compound, system, theory, remark, Al 2p3/2 BE shift from the substrate signal [eV]
clean (1-102)-oriented α-Al2O3 surface, "surface Al atom (bonded to 5 O, and to Cl of the adsorbate; 0.3 Å below the adsorbate-free surface's top heavy atom) beside intact adsorbed SiMe3Cl, coverage 0.82 per nm²", HSE06 ΔSCF on r2SCAN+rVV10 geometries, "its lab check passed, but had no case like this; at best metastable, as a reacted form is lower", 0.27